According to r2SCAN meta-GGA, Sn on Ga's site next to interstitial F in InGaZnO4 (space group P2/m) (with its cations ordered, in its lowest form at each charge) (remark: not checked against measurements) has a lowest principal value of the elastic dipole (positive if it expands the crystal) (charge 0) of 13.0 eV, a middle principal value of the elastic dipole (positive if it expands the crystal) (charge 0) of 17.1 eV and a highest principal value of the elastic dipole (positive if it expands the crystal) (charge 0) of 18.1 eV.
According to PBEsol on HSE06 geometries, interstitial Mn in diamond cubic Si (space group Fd-3m) (charge +2, spin 5/2, about Td symmetry, nucleus: Mn with 10 Si at 2.48 to 2.77 Å, part of the defect and with the most spin) has a net spin on the atom (in its Voronoi cell) of 3.255 electrons.
At the PBEsol (partly with r²SCAN force constants) + T-matrix and Boltzmann transport level, the point defect In_Ga in monoclinic gallium oxide (octahedral Ga position, charge q = 0, defect density 1e20 cm⁻³, isotropic average) (remark: the same calculation in r2SCAN missed its lab check) shows a lattice thermal conductivity at 200 K of 24.6 W/(m K), a lattice thermal conductivity at 400 K of 11.4 W/(m K) and a lattice thermal conductivity at 600 K of 7.50 W/(m K).
According to r²SCAN+rVV10, an antipolar Pbca HfO2 (001) slab in vacuum (6 cation layers) (indices based on a 10.0 × 5.2 × 5.0 Å unit cell, F substituted for 2 O per 52 Å² on each face, 2 F per O removed) (remark: not checked against measurements; the k-mesh can miss a band edge) has an electron affinity (from the bulk band edge, mean of both faces) of 4.23 eV.
According to r²SCAN+SOC + Boltzmann transport with a constant relaxation time, ZrIn2 (space group I41/amd) (r2SCAN structure) (remark: the same calculation in r2SCAN missed its lab check on Hall coefficients for a constant mean free path; a component's sign depends on the scattering that is assumed) has an ordinary weak-field Hall coefficient at 295 K (negative if electron-like) (field along a) of 2.02 ×10⁻¹⁰ m³/C, an ordinary weak-field Hall coefficient at 295 K (negative if electron-like) (field along c) of -2.89 ×10⁻¹⁰ m³/C and an ordinary weak-field Hall coefficient at 295 K (negative if electron-like) (averaged over directions) of 0.386 ×10⁻¹⁰ m³/C.
At the ωB97X-D3(BJ) level, the reactant adduct in the vapor-phase ligand-exchange step AlH(CH3)2 + Al(C2H5)3 → AlH(C2H5)(CH3) + Al(C2H5)2(CH3) (multiplicity: singlet) shows a Al-C distance (shorter bond that the reaction breaks) of 1.95 Å, a Al-C Mayer bond order (shorter bond that the reaction breaks) of 1.15, a Al-C distance (longer bond that the reaction breaks) of 2.14 Å, a Al-C Mayer bond order (longer bond that the reaction breaks) of 0.57, a Al-C distance (shorter bond that the reaction forms) of 2.16 Å and a Al-C Mayer bond order (shorter bond that the reaction forms) of 0.53.
At the r²SCAN on r²SCAN+rVV10 geometries level, a surface N atom (bonded to 2 H and Al, and to Hf of the adsorbate; 0.1 Å above the adsorbate-free surface's top heavy atom; one of 2 alike) beside intact adsorbed HfCl4 on (10-10) surface of AlN with one NH2 group bound to each outermost aluminum atom and one hydrogen atom to each outermost nitrogen atom (adsorbed at an areal density of 1.08/nm²) shows a Bader charge of N (ground state) of -1.57 e and a Bader charge of N (with the core hole, counting its charge) of -1.40 e.
According to scalar-relativistic r²SCAN, a two-atom system of uncharged Ti and Au in free space (lowest state found, a positive value means Au is the positive end of the dipole) has a dipole moment (0.3 Å apart) of -0.03 D, a dipole moment (0.35 Å apart) of 0.69 D, a dipole moment (0.4 Å apart) of -0.81 D, a dipole moment (0.45 Å apart) of 2.37 D, a dipole moment (0.5 Å apart) of -1.62 D and a dipole moment (0.6 Å apart) of -4.04 D.
According to harmonic transition-state theory on r²SCAN+rVV10//rev-vdW-DF2, CH3CH2CH2* dissociation to CH3CHCH2* + H* at the (110) surface of tungsten (remark: the same calculation in rev-vdW-DF2 missed its lab check on barriers) has a log10 of the forward rate constant in s⁻¹ (200 °C) of 11.6, a log10 of the forward rate constant in s⁻¹ (300 °C) of 11.9, a log10 of the forward rate constant in s⁻¹ (400 °C) of 12.1 and a log10 of the backward rate constant in s⁻¹ (300 °C, per site at unit coverages) of 4.4.
At the r²SCAN+rVV10 level, polar orthorhombic (Pca21) Hf0.5Zr0.5O2 with Sr on 9.38% of the cation sites and compensating vacancies on 4.69% of the O sites (zero stress, single Zr15Hf14Sr3O61 SQS, single domain, axis 1 ∥ long axis, axis 3 ∥ P (fluorite reference)) (remark: not checked against measurements) shows an elastic constant C11 of 312 GPa, an elastic constant C22 of 339 GPa, an elastic constant C33 of 347 GPa, an elastic constant C23 of 124 GPa, an elastic constant C13 of 118 GPa and an elastic constant C12 of 134 GPa.
According to r2SCAN meta-GGA, a Zn atom (bonded to 4 O at 1.91 to 2.05 Å) in amorphous In-Ga-Zn oxide (In:Ga:Zn = 3:1:2) (defect-free, quenched sample 4) (remark: such values missed their lab check; a learned potential made the glass) has a quadrupole coupling C_Q of ⁶⁷Zn of -18.1 MHz and a field-gradient asymmetry η of 0.58.
At the DFT (PBEsol) level, the Σ = 5 (310) symmetric tilt boundary about [001] in fcc copper decorated with substitutional bismuth (one Bi atom per 0.20 nm² of GB area, tension normal to the GB at 0 K, lateral lattice parameters fixed, 40-site bicrystal, minimum width 3.6 Å, GB spacing 12 Å) (remark: not checked against measurements; usually a few % past an instability) shows an ideal tensile strength (the highest normal stress) of 13.4 GPa.
According to rev-vdW-DF2//r²SCAN+rVV10, the reaction O-H* + MoOCl4 → O-MoOCl3* + HCl at a full inhibitor layer of bis(dimethylamino)dimethylsilane (bound by SiMe2(NMe2)2 + H* → SiC4H12N* + C2H7N; 2.1 per nm²), less one molecule per cell, on a-SiO2 (4.1 OH/nm²) (supercell area of 1.45 nm²) (remark: not checked against measurements; one patch of a glass that a learned potential made; the adsorbed precursor is ionized, so this holds only at about one per cell; the reference layer relaxed to a lower form; the slab has a lower form) has an activation barrier (from the adsorbed state) of 0.99 eV.
According to rev-vdW-DF2, cyclo[CH2CH2CHCHCH] adsorbed on Si-terminated NbSi2(10-12) (remark: this method missed its lab check) has a formation energy (against CH4(g) and H2(g)) of 4.06 eV.
At the r²SCAN+rVV10 level, the reaction In(OiPr)3* + 3 H* (on O) → In vacancy holding 3 H + In(OiPr)3(g) at a top In atom (originally bonded to 5 O) on bare bixbyite In2O3(111) (1.78 nm² cell) (remark: not checked against measurements; a state may be metastable) shows a desorption energy of the etch product of 4.59 eV.
At the ωB97M-V//ωB97X-D3(BJ) level, the dissociation of an isolated C2F5COF molecule into CF2CF2CFO and F⁻ upon capture of a free electron (parent molecule: pentafluoropropionyl fluoride) (remark: not checked against measurements) shows a thermochemical threshold energy at 0 K of 2.00 eV.
At the CCSD(T) with measured sublimation enthalpies level, the reaction 1/2 [RuCl2(CO)3]2(g) + 1/2 Si2H6(g) → Ru(s) + SiCl2(g) + 3 CO(g) + 3/2 H2(g) shows a reaction enthalpy at 298 K of 1.99 eV.
At the DFT (PBEsol) level, Mo on Al's site in Al (space group Fm-3m) (remark: this method missed its lab check) shows a relaxation volume of -5.1 Å³, a slope of the formation energy with tensile biaxial strain in the (111) plane of 29 meV/% and a slope of the formation energy with tensile strain under uniaxial stress along [100] of 8 meV/%.
According to PBE0-D3(BJ)/SMD//B3LYP-D4 with 12 explicit outer waters, the aqueous-phase substitution reaction [Au(H2O)2]⁺ + C3H4N2 → [Au(C3H4N2)(H2O)]⁺ + H2O (ligand, in any protonation state: pyrazole) (remark: the same calculation in ωB97M-V/SMD missed its lab check; the method's mean absolute error on like measurements is 2.2 log units) has a log10 of the binding constant at 25 °C of 10.1.
At the PBEsol on r²SCAN geometries level, Ir on Ta's site in amorphous Ir45Ta55 (mean over sites) (remark: not checked against measurements; a learned potential made the glass; only 2 sites gave a value; sites were chosen for an easy hop of the host's atom) shows a binding energy to a neighbouring Ta vacancy (positive if they attract) of -0.83 eV and a barrier to hop into a neighbouring Ta vacancy of 0.68 eV.
According to r²SCAN+rVV10, Hf0.5Zr0.5O2 in the tetragonal P42/nmc phase with 6.25% titanium substitution on the cation sublattice (epitaxially strained to the (001) plane of the polar phase at +1% biaxial strain, in its own lowest-energy orientation, single Hf15Zr15Ti2O64 SQS) (remark: the tetragonal cell is distorted, and is tetragonal only on average) has a density of 7.922 g/cm³ and an effective polar phonon frequency of 249 cm-1.
At the transition-state theory on r²SCAN+rVV10 level, one NO molecule in fluorosilicate glass (SiOF) with 7% F (modelled as Si36F8O68) (at one cell's bottleneck, centred 2.49 Å from the nearest atom of the undisturbed glass, closest contact N to F 2.58 Å) (remark: not checked against measurements; the glass is a bond-switching model; the search can miss sites where the gas takes an electron or reacts; uncertain by an order of magnitude or more; a real film may be far more permeable) shows a log10 of the permeability in mol/(m s Pa) (that cell's, dilute gas, 25 °C) of -15.4, a log10 of the permeability in mol/(m s Pa) (that cell's, dilute gas, 200 °C) of -15.2, a log10 of the permeability in mol/(m s Pa) (that cell's, dilute gas, 400 °C) of -15.0 and a log10 of the permeability in mol/(m s Pa) (that cell's, dilute gas, 900 °C) of -14.7.
At the ωB97X-D3(BJ) level, the TS for the abstraction Ga(CH3)3 + OH → Ga(CH2)(CH3)2 + H2O in the gas phase (on the S = 1/2 spin surface) shows a C-H distance (breaking bond) of 1.39 Å, a C-H Mayer bond order (breaking bond) of 0.50, a O-H distance (forming bond) of 1.27 Å and a O-H Mayer bond order (forming bond) of 0.42.
At the HSE06 hybrid DFT level, a near-interface C dangling bond with three Si back-bonds at SiO2/4H-SiC(11-20) (d = 0.9 Å into 4H-SiC from interface 2) (remark: one site in one model; this method missed its lab check) shows an isotropic C-13 hyperfine coupling of the atom with the most spin (charge state 0) of 104.9 MHz.